Computed values

Q: What does rev-vdW-DF2+SOC give for inverse Heusler Mn2FeAl [F-43m, no. 216] (on the lattice of Mn2FeGa) (remark: doubtful)?
A: The N(E) within ~0.2 eV of EF is 1.190 states/eV per atom, the maximum local spin moment is 2.280 Bohr magnetons and the largest magnitude of the atomic orbital moment μL is 0.035 Bohr magnetons.

Q: What does PBEsol give for orthorhombic ordered Ta0.75Nb0.25W [Pmm2, no. 25]?
A: The N(E) within ~0.2 eV of EF is 0.908 states/eV per atom, the isotropic shear modulus μ (Hill approximation) is 75.04 GPa, the Hill-averaged Young's modulus is 204.9 GPa, the νH is 0.365, the longitudinal wave speed cL in a polycrystal is 4.577 km/s and the shear sound speed (polycrystalline) is 2.110 km/s.

Task: estimate the vdW-DF2 result for tetragonal Ag1 Cu2 Zn4 [I4/mmm, no. 139].
Answer: N(E) within ~0.2 eV of EF 0.256 states/eV per atom

Q: What does PBEsol give for orthorhombic Au1 Ba2 [Cmce, no. 64]?
A: The N(E) within ~0.2 eV of EF is 0.840 states/eV per atom.

Task: estimate the AM05 result for Pd5Ni [P4/mmm].
Answer: N(E) within ~0.2 eV of EF 1.773 states/eV per atom, spin polarization near EF -35.71 % and maximum local spin moment 0.878 Bohr magnetons

Q: What does LDA give for tetragonal Ge4 La1 Ti2 [I4/mmm, no. 139]?
A: The N(E) within ~0.2 eV of EF is 0.460 states/eV per atom.

Q: What does PBEsol give for orthorhombic sodium diselenide (NaSe) [Immm, no. 71]?
A: The N(E) within ~0.2 eV of EF is 0.345 states/eV per atom and the mean carrier speed at the Fermi energy is 6.532 10⁵ m/s.

Q: What does r2SCAN+rVV10 give for orthorhombic Co1 Si1 Ta1 [Cmcm, no. 63]?
A: The N(E) within ~0.2 eV of EF is 0.535 states/eV per atom.

Task: estimate the r2SCAN+D3(BJ) result for Hg2Ga2Se3Te [R3m] (on the lattice of In2Ga2Se3Te).
Answer: N(E) within ~0.2 eV of EF 0.340 states/eV per atom

Q: What does PBEsol give for tetragonal Cd1 Hf1 Zn4 [P4/mmm, no. 123]?
A: The N(E) within ~0.2 eV of EF is 0.299 states/eV per atom, the intraband plasma frequency ωp (isotropic average) is 5.172 eV, the bare in-plane plasma frequency ωp,ab is 5.494 eV, the intraband plasma frequency ωp (E ∥ c) is 4.461 eV, the ρ0λ averaged over transport directions is 14.09 10⁻¹⁶ Ω m² and the ρλ perpendicular to the c-axis is 12.47 10⁻¹⁶ Ω m².

Task: estimate the mBEEF result for rhombohedral C1 Ta1 V1 [R3m, no. 160].
Answer: N(E) within ~0.2 eV of EF 0.725 states/eV per atom, mean carrier speed at the Fermi energy 2.742 10⁵ m/s, intraband plasma frequency ωp (isotropic average) 3.327 eV, bare in-plane plasma frequency ωp,ab 3.188 eV, intraband plasma frequency ωp (E ∥ c) 3.589 eV and ρ0λ averaged over transport directions 13.53 10⁻¹⁶ Ω m²

Q: What does r2SCAN+SOC give for cubic La2 Mg1 Y1 [Fm-3m, no. 225] (on the lattice of CaMgLa2)?
A: The N(E) within ~0.2 eV of EF is 1.240 states/eV per atom and the mean carrier speed at the Fermi energy is 3.115 10⁵ m/s.

Task: estimate the PBEsol result for hexagonal Ga1 N2 Sn1 Ti4 [P-6m2, no. 187] (on the lattice of Zr4GaSnN2).
Answer: N(E) within ~0.2 eV of EF 0.704 states/eV per atom

Q: What does v2-sregTM give for cubic Mn1 Ni3 S4 [P-43m, no. 215] (-1.5% biaxial strain in the (110) plane)?
A: The N(E) within ~0.2 eV of EF is 0.553 states/eV per atom.

Q: What does r2SCAN+rVV10 give for Mo2IrNi [Pmmm]?
A: The N(E) within ~0.2 eV of EF is 0.693 states/eV per atom and the mean carrier speed at the Fermi energy is 3.954 10⁵ m/s.

Task: estimate the PBEsol result for tetragonal Os3 V2 [I4/mmm, no. 139].
Answer: N(E) within ~0.2 eV of EF 0.887 states/eV per atom, isotropic shear modulus μ (Hill approximation) 120.3 GPa, Hill-averaged Young's modulus 319.0 GPa, c11 424.1 GPa, c12 225.2 GPa and c13 256.5 GPa

Task: estimate the mBEEF result for MoAl4 [I4/m] (on the lattice of CoAl4).
Answer: N(E) within ~0.2 eV of EF 0.591 states/eV per atom

Task: estimate the HSE06 result for hexagonal Ga2 Rh3 Sr1 [P6/mmm, no. 191] (remark: doubtful).
Answer: N(E) within ~0.2 eV of EF 0.347 states/eV per atom

Q: What does r²SCAN give for tetragonal Cu1 Ga2 Ta1 [P4/mmm, no. 123]?
A: The N(E) within ~0.2 eV of EF is 0.206 states/eV per atom, the mean carrier speed at the Fermi energy is 7.925 10⁵ m/s, the isotropic shear modulus μ (Hill approximation) is 83.57 GPa, the Hill-averaged Young's modulus is 213.5 GPa, the c11 is 256.9 GPa and the c12 is 110.2 GPa.

Q: What does LDA give for tetragonal Ag1 Cu2 W1 [P4/mmm, no. 123] (on the lattice of WPd2Ag)?
A: The N(E) within ~0.2 eV of EF is 0.609 states/eV per atom and the mean carrier speed at the Fermi energy is 4.335 10⁵ m/s.

Q: What does HSE06 give for monoclinic Al1 Nb1 [P2_1/m, no. 11]?
A: The N(E) within ~0.2 eV of EF is 0.382 states/eV per atom and the mean carrier speed at the Fermi energy is 5.513 10⁵ m/s.

Q: What does PBEsol give for rhombohedral Au1 In1 Sb1 [R-3m, no. 166]?
A: The N(E) within ~0.2 eV of EF is 0.399 states/eV per atom.

Task: estimate the WC result for orthorhombic In1 Mg2 Ru3 [Cmmm, no. 65].
Answer: N(E) within ~0.2 eV of EF 1.396 states/eV per atom

Task: estimate the HSE06 result for Zr3FeRh2 [P4/mmm].
Answer: N(E) within ~0.2 eV of EF 0.507 states/eV per atom, spin polarization near EF 10.65 % and maximum local spin moment 2.885 Bohr magnetons

Task: estimate the r²SCAN result for tetragonal Al3 Mg1 Ru2 [P4/mmm, no. 123].
Answer: N(E) within ~0.2 eV of EF 0.213 states/eV per atom

Task: estimate the r2SCAN+rVV10 result for L12 Ni3Ge (+1.6% uniaxial strain along [111]).
Answer: N(E) within ~0.2 eV of EF 0.582 states/eV per atom, mean carrier speed at the Fermi energy 1.524 10⁵ m/s, strain energy 2.659 meV atom⁻¹ and uniaxial stress σ (positive in tension) 4.825 GPa

Task: estimate the LDA result for cubic Mo1 Nb2 Ti1 [Fm-3m, no. 225] (on the lattice of Nb2WMo).
Answer: N(E) within ~0.2 eV of EF 1.482 states/eV per atom and mean carrier speed at the Fermi energy 4.420 10⁵ m/s

Q: What does optB88-vdW give for tetragonal Cu1 Pd2 Ti1 [I4/mmm, no. 139] (on the lattice of HfPd2Cu)?
A: The N(E) within ~0.2 eV of EF is 0.561 states/eV per atom and the mean carrier speed at the Fermi energy is 3.679 10⁵ m/s.

Q: What does r2SCAN+rVV10 give for hexagonal C1 In1 Ti2 [P6_3/mmc, no. 194] (+2.4% biaxial strain in the (10-10) plane)?
A: The N(E) within ~0.2 eV of EF is 0.304 states/eV per atom.

Q: What does r2SCAN+D3(BJ)-ATM give for tetragonal In1 Nb5 [P4/mmm, no. 123] (+2.4% biaxial strain in the (001) plane)?
A: The N(E) within ~0.2 eV of EF is 0.721 states/eV per atom, the strain energy is 17.24 meV atom⁻¹ and the mean in-plane normal stress in the tension-positive convention is 6.150 GPa.

Task: estimate the LDA result for trigonal Se1 Ta1 Te3 Zr1 [P3m1, no. 156] (+0.5% biaxial strain in the (0001) plane).
Answer: N(E) within ~0.2 eV of EF 0.532 states/eV per atom

Q: What does r2SCAN-L give for rhombohedral ordered ScTe0.5Se0.5 [R3m, no. 160]?
A: The N(E) within ~0.2 eV of EF is 0.304 states/eV per atom, the mean carrier speed at the Fermi energy is 2.367 10⁵ m/s and the total energy with respect to the P63/mmc structure is 40.10 meV atom⁻¹.